Calculated properties

According to DFT-r2SCAN, N incorporated on the O sublattice in monoclinic Rb$_{2}$PuO$_{2}$Cl$_{4}$ (space group C2/m, #12) (25% N) has a total magnetic moment per cell of 3 μB and a maximum site-projected spin moment of 1.631 μB.